ZrGeSi4N8 (space group P1) by DFT (PBEsol) -> computed energy gap 2.27 eV
SrSnP, (100)-oriented film, about 9 Å thick (on the ordered crystal's own axes), with Ga for the outermost Sn by DFT (PBEsol) -> E_vac − EF 3.15 eV
YScInN3 (space group I4mm), (110) surface plane, 4.7 Å film by DFT (PBEsol) -> mean NN distance 2.206 Å, slab thickness d between the centres of the outermost atoms 2.429 Å, minimum distance between any two atoms 2.083 Å
Ti5VN6 (space group C2/m) by PET-OMat-S (machine-learned potential) -> Hill-averaged shear modulus GH 151.6 GPa, Young's modulus E in the Hill approximation 383.4 GPa, Hill-averaged Poisson ratio 0.265, isotropic aggregate VP 9.314 km/s, polycrystalline transverse sound velocity 5.268 km/s, Debye temperature derived from elastic moduli 824.1 K